| crystal | system | theory | remark | result |
|---|---|---|---|---|
| amorphous Ga-Zn-O with Ga:Zn = 2:1 | Zn atom (bonded to 4 O; 2.93 Å from the defect) at an O vacancy (charge +2; the missing O was bonded to 3 Ga; nearest metals Ga at 2.1 Å, Ga at 2.1 Å, Ga at 2.6 Å, Ga at 2.8 Å and Zn at 2.9 Å) | LAK on r2SCAN geometries | such values missed their lab check; a learned potential made the glass | quadrupole coupling C_Q of ⁶⁷Zn 25.1 MHz |
| a-InGaZnO (In:Ga:Zn = 3:1:1) | Zn atom (bonded to 4 O at 1.88 to 2.02 Å), quenched structure 6, no defects | r2SCAN with semicore states | such values missed their lab check; a learned potential made the glass | quadrupole coupling C_Q of ⁶⁷Zn 22.6 MHz |
| a-InGaZnO (In:Ga:Zn = 1:3:6) | Zn atom (bonded to 4 O at 1.89 to 2.12 Å), quenched structure 7, no defects | LAK on r2SCAN geometries | such values missed their lab check; a learned potential made the glass | quadrupole coupling C_Q of ⁶⁷Zn -22.3 MHz |
| amorphous In-Zn-O with In:Zn = 1:3 | Zn atom (bonded to 4 O; 3.15 Å from the defect) at two interstitial H from a split H2 (charge 0; as one H on metal and a hydroxyl; the metals nearest to either H are Zn at 1.6 Å, Zn at 1.7 Å, Zn at 2.5 Å, Zn at 2.5 Å and In at 2.7 Å) | LAK on r2SCAN geometries | such values missed their lab check; a learned potential made the glass; includes a lasting rearrangement of the glass | quadrupole coupling C_Q of ⁶⁷Zn -12.6 MHz |
| amorphous Ga-Zn oxide (Ga:Zn = 1:5) | Zn atom (bonded to 4 O at 1.96 to 2.03 Å), defect-free, quenched sample 5 | r2SCAN with semicore states | such values missed their lab check; a learned potential made the glass | quadrupole coupling C_Q of ⁶⁷Zn 17.3 MHz |
| amorphous In-Zn-O with In:Zn = 1:2 | Zn atom (bonded to 4 O; 3.65 Å from the defect) at interstitial H (charge -1; as a hydroxyl; nearest metals Zn at 2.5 Å, Zn at 2.5 Å, In at 2.7 Å, In at 2.9 Å and Zn at 3.0 Å) | LAK on r2SCAN geometries | such values missed their lab check; a learned potential made the glass; it may ionize in a larger cell; metals trap two of the electrons, and in HSE06 such forms are almost never as stable as charge +1; includes a lasting rearrangement of the glass | quadrupole coupling C_Q of ⁶⁷Zn 11.0 MHz |
| amorphous Ga-Zn-O with Ga:Zn = 1:1 | Zn atom (bonded to 4 O; 3.06 Å from the defect) at interstitial H (charge +1; as a hydroxyl; nearest metals Ga at 2.4 Å, Zn at 2.5 Å, Ga at 2.6 Å, Zn at 3.1 Å and Zn at 3.1 Å) | LAK on r2SCAN geometries | such values missed their lab check; a learned potential made the glass; includes a lasting rearrangement of the glass; the sign means little, as η is near 1 | quadrupole coupling C_Q of ⁶⁷Zn -23.7 MHz |
| a-InGaZnO (In:Ga:Zn = 2:1:3) | Zn atom (bonded to 4 O; 3.81 Å from the defect) at two interstitial H from a split H2 (charge 0; as one H on metal and a hydroxyl; the metals nearest to either H are Zn at 1.7 Å, Zn at 1.8 Å, Zn at 2.2 Å, In at 2.6 Å and In at 2.8 Å) | HSE06 on r2SCAN geometries | such values missed their lab check; a learned potential made the glass | quadrupole coupling C_Q of ⁶⁷Zn 23.6 MHz |
| amorphous Ga-Zn-O with Ga:Zn = 5:1 | Zn atom (bonded to 4 O; 3.19 Å from the defect) at interstitial H (charge -1; as a hydroxyl; nearest metals Ga at 2.5 Å, Ga at 2.8 Å, Ga at 2.8 Å, Ga at 2.8 Å and Zn at 3.2 Å) | r²SCAN | such values missed their lab check; a learned potential made the glass; metals trap two of the electrons | quadrupole coupling C_Q of ⁶⁷Zn 14.2 MHz; field-gradient asymmetry η 0.22 |
| a-InGaZnO (In:Ga:Zn = 5:1:6) | Zn atom (bonded to 4 O; to 5 O without the defect; 3.73 Å from the defect) at interstitial H (charge +1; as a hydroxyl; nearest metals In at 2.6 Å, In at 2.7 Å, In at 2.7 Å, Zn at 2.9 Å and Ga at 2.9 Å) | HSE06 on r2SCAN geometries | such values missed their lab check; a learned potential made the glass; includes a lasting rearrangement of the glass | quadrupole coupling C_Q of ⁶⁷Zn 24.6 MHz |
| a-InGaZnO (In:Ga:Zn = 4:2:3) | Zn atom (bonded to 4 O; 3.84 Å from the defect) at an O vacancy holding one H (charge -1; as H on metal; the missing O was bonded to 1 In, 1 Ga and 1 Zn; nearest metals Ga at 1.8 Å, Zn at 2.5 Å, In at 2.6 Å, Zn at 3.0 Å and In at 3.5 Å) | HSE06 on r2SCAN geometries | such values missed their lab check; a learned potential made the glass; it may ionize in a larger cell; metals trap two of the electrons, and in HSE06 such forms are almost never as stable as charge +1 | quadrupole coupling C_Q of ⁶⁷Zn 20.8 MHz |
| a-InGaZnO (In:Ga:Zn = 1:1:4) | Zn atom (bonded to 4 O; 3.58 Å from the defect) at an O vacancy holding one H (charge -1; as H on metal; the missing O was bonded to 1 In and 3 Zn; nearest metals Zn at 1.7 Å, Zn at 1.9 Å, Zn at 2.0 Å, In at 2.4 Å and Zn at 3.6 Å) | LAK on r2SCAN geometries | such values missed their lab check; a learned potential made the glass; it may ionize in a larger cell; metals trap two of the electrons, and in HSE06 such forms are almost never as stable as charge +1; includes a lasting rearrangement of the glass | quadrupole coupling C_Q of ⁶⁷Zn 19.8 MHz |
| amorphous In-Zn-O with In:Zn = 1:5 | Zn atom (bonded to 6 O; to 5 O without the defect; 2.76 Å from the defect) at interstitial H (charge -1; as a hydroxyl; nearest metals Zn at 2.4 Å, Zn at 2.5 Å, Zn at 2.7 Å, Zn at 2.8 Å and Zn at 2.8 Å) | r²SCAN | such values missed their lab check; a learned potential made the glass; it may ionize in a larger cell; metals trap two of the electrons, and in HSE06 such forms are almost never as stable as charge +1 | quadrupole coupling C_Q of ⁶⁷Zn -6.8 MHz; field-gradient asymmetry η 0.53 |
| amorphous In-Zn-O with In:Zn = 2:1 | Zn atom (bonded to 4 O; 2.83 Å from the defect) at an O vacancy (charge 0; the missing O was bonded to 3 In and 1 Zn; nearest metals In at 2.0 Å, In at 2.1 Å, In at 2.5 Å, Zn at 2.8 Å and In at 3.0 Å) | HSE06 on r2SCAN geometries | such values missed their lab check; a learned potential made the glass; it may ionize in a larger cell | quadrupole coupling C_Q of ⁶⁷Zn 22.3 MHz |
| amorphous Ga-Zn-O with Ga:Zn = 1:2 | Zn atom (with a share of the trapped electrons; neighbours O at 1.96 and 2.01 Å; nearest metal Zn at 2.45 Å; 1.54 Å from the defect) at an O vacancy with one H 3.9 Å away (charge -1; as H on metal; the missing O was bonded to 1 Ga and 3 Zn; the metals nearest to the vacant site are Zn at 1.5 Å, Zn at 1.6 Å, Zn at 1.8 Å, Zn at 2.0 Å and Zn at 3.3 Å) | HSE06 on r2SCAN geometries | such values missed their lab check; a learned potential made the glass; metals trap two of the electrons, and in HSE06 such forms are almost never as stable as charge +1 | quadrupole coupling C_Q of ⁶⁷Zn 44.8 MHz; field-gradient asymmetry η 0.30 |
| a-InGaZnO (In:Ga:Zn = 3:2:1) | Zn atom (bonded to 4 O; 2.57 Å from the defect) at interstitial H (charge -1; as a hydroxyl; nearest metals Ga at 2.3 Å, Ga at 2.6 Å, Zn at 2.6 Å, Ga at 2.7 Å and In at 2.9 Å) | r²SCAN | such values missed their lab check; a learned potential made the glass; it may ionize in a larger cell; metals trap two of the electrons, and in HSE06 such forms are almost never as stable as charge +1 | quadrupole coupling C_Q of ⁶⁷Zn 22.1 MHz; field-gradient asymmetry η 0.31 |
| amorphous In-Zn-O with In:Zn = 5:1 | Zn atom (bonded to 4 O; 2.72 Å from the defect) at interstitial H (charge -1; as a hydroxyl; nearest metals Zn at 2.5 Å, Zn at 2.7 Å, In at 2.8 Å, In at 2.8 Å and In at 2.9 Å) | r²SCAN | such values missed their lab check; a learned potential made the glass; it may ionize in a larger cell; metals trap two of the electrons, and in HSE06 such forms are almost never as stable as charge +1 | quadrupole coupling C_Q of ⁶⁷Zn 25.1 MHz; field-gradient asymmetry η 0.39 |
| amorphous In-Zn-O with In:Zn = 1:1 | Zn atom (bonded to 5 O; to 4 O without the defect; 3.57 Å from the defect) at an O vacancy with one H 2.0 Å away (charge -1; as H on metal; the missing O was bonded to 3 In and 1 Zn; the metals nearest to the vacant site are Zn at 1.5 Å, In at 2.0 Å, In at 2.3 Å, In at 2.8 Å and In at 3.0 Å) | HSE06 on r2SCAN geometries | such values missed their lab check; a learned potential made the glass; it may ionize in a larger cell; metals trap two of the electrons, and in HSE06 such forms are almost never as stable as charge +1 | quadrupole coupling C_Q of ⁶⁷Zn -7.9 MHz |